Calculated properties

Calculations on In2O3 (Ia-3) with Ge on 3.12% of the In sites (9.5×10²⁰ cm⁻³) (periodic array of neutral dopants, site beside 6 O, at the undoped r2SCAN lattice, site symmetry -3, no spin-orbit coupling) with LAK on r2SCAN geometries (remark: not checked against measurements; another form is close in energy, and other methods may prefer it) yield an E<sub>F</sub> − E<sub>CBM</sub> of the pure host at equal electron concentration with a homogeneous compensating background charge of 1.174 eV.
With CCSD(T)//ωB97X-D3(BJ), we obtain for the gas-phase ion-pair formation e⁻ + AsH2(NEtMe) → AsH2⁻ + NEtMe⁺ (rearranged) + e⁻ (remark: not checked against measurements) a thermochemical threshold E<sub>th</sub>(0 K) of 6.26 eV.
With rev-vdW-DF2, we obtain for Ir(PF<sub>3</sub>) adsorbed on IrAl(110) exposing both Al and Ir atoms a q<sub>ads</sub> (Bader) of -1.06 e, a ΔWF on adsorption, 1.02 nm² per adsorbate of 0.28 eV and a top harmonic vibrational frequency of the adsorbed species of 818 1/cm.
With r²SCAN, we obtain for ZrO<sub>2</sub> + 18.8 at.% Er (cation basis), orthorhombic Pbca, antipolar, with 4.69% of O sites empty to balance the dopant charge (fully relaxed Zr<sub>26</sub>Er<sub>6</sub>O<sub>61</sub> supercell, one special quasi-random structure) (remark: not checked against measurements; the antipolar phase is strongly distorted; a more distorted form of the stress-free antipolar phase is lower; 4f levels left out) a calculated band-gap energy (counting any defect levels) of 3.97 eV.